First-principles data

| Formula | Symmetry | Case | Functional | Remark | Result |
|---|---|---|---|---|---|
| Au2Mo2O7 | P-1 | - | DFT-PBEsol | doubtful | mean electronic relative permittivity 7.684; long-wavelength refractive index (mean over directions) 2.772 |
| Ta3RhCo4Ir4 | P2/m, No. 10 | - | DFT-r2SCAN | - | density 16.92 g/cm³; mean distance to the nearest neighbour 2.607 Å; lattice constant a 5.338 Å; lattice constant b 3.785 Å; lattice constant c 8.443 Å; β of the conventional cell 108.3 ° |
| Zn2SnTe3 | P-3m1 | - | SCAN | - | computed band gap 0.00 eV |
| SNF | P-421c | at 2 GPa | GW (G₀W₀@r2SCAN) | - | computed band gap 5.72 eV |
| IrCo2PdGa4 | C2, No. 5 | - | DFT-HSE06 | doubtful: it includes the strain energy of another functional's geometry | energy of formation -0.51 eV/atom |
| CaCu3O4 | Pm-3n, No. 223 | - | DFT-r2SCAN | - | energy of formation -1.41 eV/atom |
| TaNbRu2Cu4 | Pmm2, No. 25 | under uniaxial strain of -2% in the [001] direction | PET-OMAD-S (machine-learned potential) | - | energy relative to the unstrained cell 2.073 meV/atom; uniaxial stress, positive in tension -2.456 GPa |
| TaNi2B4 | Immm, No. 71 | external pressure of 4.5 GPa | PET-MAD-S 1.6 (machine-learned potential) | - | volume 8.4 Å³/atom |